First-principles data

According to TASK, an N dangling bond (backed by two Si) with S in place of the N near the interface of SiO2 on Si3N4 (at a depth of 6.0 Å in amorphous Si3N4 from interface 2) (remark: one site in one model; shallow levels aren't counted) has a stable charge state across the a-Si3N4 band gap of 0.00 e.